DFT results

Task: estimate the LC-ωPBE-D3(BJ)/SMD//B3LYP-D4 with no outer waters result for the aqueous conversion of [Ce(C2H3O2)2(OH)(H2O)3] (distorted dodecahedral, doublet, ligand bound by 4 carboxyl O) to [Ce(C2H3O2)2(OH)(H2O)3] (pentagonal bipyramidal, doublet, ligand bound by 3 carboxyl O) (ligand, in any protonation state: acetate) (remark: not checked against measurements).
Answer: standard Gibbs energy change (ΔG°, 25 °C) 3.1 kJ/mol